Calculated properties

bare GaN (10$\bar{1}$0) substrate, Al atom (in C4H10AlO; bonded to O and C, and to 2 N and Ga of the surface) of reacted AlMe2(OiPr) (split into C4H10AlO (on Ga and N) and CH3 (on Ga)), at a coverage of 1.01/nm²
functional: r²SCAN+rVV10
remark: other products may be lower
d(Al–O): 1.86 Å
d(Al–C): 1.95 Å
shortest Al–N bond length to the surface: 1.89 Å
longest Al–N(surf) bond length: 2.13 Å
length of the Al-Ga bond to the substrate: 2.53 Å
height relative to the topmost heavy atom of the surface before adsorption: 1.4 Å

hydroxylated monoclinic ZrO2(001), with 7.5 bridging OH per nm², Al atom (in C4H10AlO; bonded to O and C, and to 3 O of the surface) of the adsorbed product of the step O-H* + AlMe2(OiPr) → O-AlMe(OiPr)* + CH4, coverage 0.93 per nm²
functional: r²SCAN+rVV10
remark: the product may have lower forms
d(Al–O): 1.86 Å
d(Al–C): 1.97 Å
shortest Al–O bond length to the surface: 1.83 Å
longest Al–O(surf) bond length: 2.10 Å
height relative to the topmost heavy atom of the surface before adsorption: 0.7 Å

(10$\bar{1}$0)-oriented AlN whose outermost Al atoms each carry one NH$_2$ and whose outermost N atoms each carry one H, Al atom (in C3H10AlN2O; bonded to O and N, and to 3 N of the surface) of the adsorbed product of the step N-AlMe(OiPr)* + N2H4 → N-Al(OiPr)(NHNH2)* + CH4 (earlier: AlMe2(OiPr) monomer binds at N-H and loses Me as CH4), at a coverage of 1.08/nm²
functional: r²SCAN+rVV10
remark: the product may have lower forms
d(Al–O): 1.79 Å
d(Al–N): 1.87 Å
shortest Al–N bond length to the surface: 1.94 Å
longest Al–N(surf) bond length: 2.15 Å
height relative to the topmost heavy atom of the surface before adsorption: 0.1 Å

hydroxylated hexagonal La2O3(0001), with 10.0 OH per nm², Al atom (in AlClHO; bonded to O and Cl, and to 2 O of the surface) of the adsorbed product of the step O-AlCl2* + H2O → O-AlCl(OH)* + HCl (earlier: AlCl3 monomer binds at O-H and loses Cl as HCl), coverage 0.83 per nm²
functional: r²SCAN+rVV10
remark: one of several forms of this termination; the surface is metastable, as it has a lower form; the product may have lower forms
d(Al–O): 1.73 Å
d(Al–Cl): 2.20 Å
shortest Al–O bond length to the surface: 1.72 Å
longest Al–O(surf) bond length: 1.80 Å
height relative to the topmost heavy atom of the surface before adsorption: 1.1 Å